## Y3Rh2Si2 (Pbcm)
r²SCAN results
elastic stiffness C11: 129 GPa
elastic stiffness C12: 67.7 GPa
elastic stiffness C13: 80.5 GPa
elastic stiffness C22: 161 GPa
elastic stiffness C23: 82.6 GPa
elastic stiffness C33: 176 GPa

## TaCo5Ga4 intermetallic (P4/mmm, #123)
r²SCAN results
elastic stiffness C11: 256 GPa
elastic stiffness C12: 116 GPa
elastic stiffness C13: 140 GPa
elastic stiffness C33: 277 GPa
elastic stiffness C44: 122 GPa
elastic stiffness C66: 109 GPa

## Ba5LaPt4 intermetallic (C2/m, #12)
r²SCAN results
elastic stiffness C46: -1.5 GPa

## SrAgZnSi2 (I-4m2)
r²SCAN results
elastic stiffness C11: 139 GPa
elastic stiffness C12: 35.1 GPa
elastic stiffness C13: 45.8 GPa
elastic stiffness C33: 151 GPa
elastic stiffness C44: 60.9 GPa
elastic stiffness C66: 39.1 GPa

## Ag7Au intermetallic (Fm-3m, #225)
r²SCAN results
elastic stiffness C11: 129 GPa
elastic stiffness C12: 98.8 GPa
elastic stiffness C44: 45.0 GPa

## CH8BeF4LiNO (P21/c)
r2SCAN+rVV10 results
elastic stiffness C46: -2.7 GPa

## C22H28CoN2O10 (P-1, #2)
r2SCAN+rVV10 results
elastic stiffness C44: 8.1 GPa
elastic stiffness C55: 5.6 GPa
elastic stiffness C66: 6.5 GPa
elastic stiffness C14: 0.7 GPa
elastic stiffness C15: 1.7 GPa
elastic stiffness C16: 1.8 GPa

## radium lead fluoride (RaPbF6) (R-3, #148)
r²SCAN results
elastic stiffness C11: 75.1 GPa
elastic stiffness C12: 19.9 GPa
elastic stiffness C13: 13.4 GPa
elastic stiffness C33: 105 GPa
elastic stiffness C44: 13.4 GPa
elastic stiffness C14: -4.7 GPa

## HgP2 (P43212)
r²SCAN results
elastic stiffness C11: 92.9 GPa
elastic stiffness C12: 46.1 GPa
elastic stiffness C13: 47.8 GPa
elastic stiffness C33: 111 GPa
elastic stiffness C44: 37.1 GPa
elastic stiffness C66: 43.6 GPa

## LiLaBi2 intermetallic (P4/nmm, #129)
r2SCAN+rVV10 results
elastic stiffness C11: 95.8 GPa
elastic stiffness C12: 39.1 GPa
elastic stiffness C13: 36.0 GPa
elastic stiffness C33: 40.9 GPa
elastic stiffness C44: 31.3 GPa
elastic stiffness C66: 47.0 GPa

## Pt3Bi4 intermetallic (C2/m, #12)
r²SCAN results
elastic stiffness C11: 111 GPa
elastic stiffness C12: 69.5 GPa
elastic stiffness C13: 45.4 GPa
elastic stiffness C22: 135 GPa
elastic stiffness C23: 65.1 GPa
elastic stiffness C33: 139 GPa

## Ag2Zn3 (C2/m)
r²SCAN results
elastic stiffness C46: 2.5 GPa